{"compound": "amorphous In-Ga-Zn oxide (In:Ga:Zn = 3:1:1)", "system": "In atom (with a share of the trapped electrons; neighbours O at 2.06, 2.24 and 2.25 Å; nearest metal In at 2.89 Å; 4.09 Å from the defect) at interstitial H (charge -1; as a hydroxyl; nearest metals Zn at 2.3 Å, Zn at 2.5 Å, In at 2.5 Å, In at 2.8 Å and Ga at 3.0 Å)", "method": "HSE06 on r²SCAN geometries", "remark": "such values missed their lab check, which had only other elements; a learned potential made the glass; metals trap two of the electrons, and in HSE06 such forms are almost never as stable as charge +1; includes a lasting rearrangement of the glass", "¹¹⁵In NQCC (C_Q) [MHz]": -476, "asymmetry parameter η of the electric field gradient tensor": 0.44}
{"compound": "tetragonal (P42/nmc) Hf0.5Zr0.5O2:Mg with Mg at a cation-site fraction of 6.25% and compensating V_O at an O-site fraction of 3.12%", "system": "σ = 0, single SQS configuration, Hf15Zr15Mg2O62", "method": "r²SCAN", "remark": "not checked against measurements; the tetragonal cell is distorted, and is tetragonal only on average", "direction-averaged optical permittivity": 4.74}
{"compound": "[Cu(NH3)2]+ in aqueous media", "system": "geometry: linear, multiplicity: 1", "method": "B3LYP-D4/C-PCM with no outer waters", "d(Cu–NH3) [angstrom]": 1.919}
{"compound": "HfZrO4", "space_group": "P-1", "system": "Ta on Hf's site, an ordered alloy", "method": "DD-RSH-CAM", "remark": "a charge may not be stable; the carriers may be the host's own; this method missed its lab check", "lowest stable charge state q [e]": -2}
{"compound": "H-passivated Si(110)", "system": "reaction SiCl4(g) + H* → SiCl3* + HCl(g) (exchange with a surface group; the two bonds swap partners) at a surface Si atom, 1.25 nm² surface cell", "method": "ωB97M-V//r²SCAN+rVV10", "remark": "not checked against measurements", "activation barrier from the adsorbed state [eV]": 3.07, "transition-state energy relative to the separated reactants [eV]": 2.71, "barrier for the back reaction of the adsorbed products [eV]": 2.21, "ΔE‡_overall, largest rise from any state to a subsequent one, desorption step included [eV]": 3.07}
{"compound": "bcc Mo(110) / 9 atomic planes of O-terminated monoclinic MoO2(010) / bcc W(110) junction", "system": "films in order from the bottom, supercell of 12/3/12 surface cells, strained ≤ 3.8% to match, close-packed rows of each film at 12° then 12° to those of the film below", "method": "PBEsol + Landauer transport", "remark": "the same calculation in r2SCAN missed its lab check on sharp joins of pure metals; an idealized interface; a layer is distorted or partly rebuilt; its magnetic state is unsure; a lower structure may exist", "specific resistance [fΩ m²]": 3.85, "average reflection probability R for electrons incident from the lower Mo side [%]": 82.9, "⟨R⟩ for electrons impinging from the top W lead [%]": 77.2, "conductance per area from the Landauer formula [×10¹⁵ S/m²]": 0.2079}
{"compound": "bare Cu(111) slab", "system": "surface Cu atom (bonded to 9 Cu, and to Si of the adsorbate; 0.1 Å above the adsorbate-free surface's top heavy atom; one of 2 alike) beside the adsorbed product of the step SiMe3(NMe2) → SiMe3* + NMe2*, at a coverage of 1.14/nm²", "method": "r²SCAN ΔSCF on r²SCAN+rVV10 geometries", "remark": "its lab check passed, but had no case like this; the product may have lower forms", "Cu 2p3/2 XPS peak position on a Fermi-referenced binding-energy scale calibrated with one measured line [eV]": 932.70, "Cu 2p3/2 CLS relative to the substrate component [eV]": -0.10, "ΔBE_initial(Cu 2p3/2) vs. substrate peak [eV]": -0.14, "screening component of the substrate-referenced copper 2p3/2 binding-energy shift [eV]": 0.04}
{"compound": "acetic acid adsorbed on hydroxylated monoclinic ZrO2(-111), with 4.5 bridging OH per nm²", "system": "coverage 0.75 per nm², intact", "method": "HSE06-D3//r²SCAN+rVV10", "remark": "not checked against measurements; at best metastable, as a reacted form is lower in r2SCAN+rVV10; a bond of the surface opens", "electronic adsorption energy ΔE_ads, exothermic negative [eV]": -1.57}
{"compound": "clean W(110) surface versus an a-HfO2 surface with 6.7 OH groups per nm²", "system": "initial uptake of tetrakis(tert-butoxo)hafnium after the inhibitor butanal (100 Pa; a layer with a one-molecule gap in each cell wherever it stays), 10 Pa precursor partial pressure", "method": "transition-state theory on rev-vdW-DF2//r²SCAN+rVV10 (no better than guessing on published processes)", "remark": "this method missed its lab check on sticking probabilities; first steps on ideal surfaces, not a film's selectivity; one patch of a glass that a learned potential made; this approach missed its lab check on selectivity; uptake on HfO2 is rough; uptake on W(110) may be too high", "log10 of the W(110)/HfO2 uptake rate ratio at 150 °C": -10.4, "log10 of the W(110)/HfO2 uptake rate ratio at 250 °C": -10.6, "log10 of the W(110)/HfO2 uptake rate ratio at 350 °C": -10.4}
{"compound": "otherwise hydrogen-covered silicon (110) surface", "system": "reaction BH3(g) → BH2* + H* (dissociative adsorption; BH2 goes to the Ge atom and H to the Si atom) at two bonded surface atoms (bare Si and bare Ge), 1.25 nm² surface cell", "method": "r²SCAN+rVV10", "length of the newly formed B-Ge bond in the product [angstrom]": 2.05, "length of the newly formed H-Si bond in the product [angstrom]": 1.49}
{"compound": "amorphous In-Zn oxide (In:Zn = 1:1)", "system": "O atom (bonded to 2 In and 2 Zn; 3.35 Å from the defect) at interstitial H (charge +1; as a hydroxyl; nearest metals Zn at 2.3 Å, Zn at 2.5 Å, In at 2.7 Å, Zn at 2.7 Å and In at 2.9 Å)", "method": "HSE06 on r²SCAN geometries", "remark": "such values missed their lab check; a learned potential made the glass; includes a lasting rearrangement of the glass", "NQCC C_Q for ¹⁷O [MHz]": 2.28}
{"compound": "Ti(HBr)(NH)Br2 on the N/Ti-terminated (100) surface of TiN", "method": "rev-vdW-DF2", "remark": "this method missed its lab check; some starts fell apart, so it may be short-lived", "E_f (vs. Ti(s), HBr(g), NH3(g), H2(g)) [eV]": -5.67}